First-principles data

Task: estimate the DFT-r2SCAN result for CaCo4Sn2Ge4 (I-42m).
Answer: absorptive part of the interband relative permittivity at 0.5 eV 20, absorptive part of the interband relative permittivity at 0.75 eV 9.8, absorptive part of the interband relative permittivity at 1 eV 9.5, absorptive part of the interband relative permittivity at 1.25 eV 11, absorptive part of the interband relative permittivity at 1.5 eV 18 and absorptive part of the interband relative permittivity at 2 eV 26